DFT results

## InAg4Ba2Si3 (P-4m2, No. 115)
r²SCAN results
elastic constant C33: 98.26 GPa
elastic constant C44: 37.65 GPa
Poisson's ratio (Hill average): 0.291
longitudinal speed of sound in a polycrystal: 4.029 km/s
transverse speed of sound in a polycrystal: 2.186 km/s
elastic Debye temperature: 255.2 K

## LaNiSb2 (P4/nmm)
r²SCAN results
volume: 25 Å³ per atom